Computed values

* otherwise H-covered Si(001)-2×1, reaction SiH3CH3(g) → SiH3* + CH3* (dissociative adsorption) at the two atoms of one dimer (bare Si and bare Si), 2.36 nm² cell: RPBE//r²SCAN+rVV10 (remark: not checked against measurements) adsorption energy before reaction (negative if bound) 0.18 eV, reaction energy (from the separated reactants to the product) -1.69 eV
* alpha-cristobalite SiO2 (101) surface, single silanol coverage 4.9 /nm², reaction O-WCl4* + GeH4 → O-WHCl3* + GeH3Cl (ligand swap with a co-reactant; following O-H* + WCl5 → O-WCl4* + HCl; the grafted W is bonded to one O and one OH of the surface), 1.63 nm² cell: HSE06-D3(BJ)//r²SCAN+rVV10 (remark: not checked against measurements) adsorption energy before reaction (negative if bound) -0.45 eV, reaction energy (from the separated reactants to the separated products) 0.28 eV, reaction energy (from the separated reactants to the adsorbed products, before desorption) -0.10 eV, desorption energy of the gaseous product 0.38 eV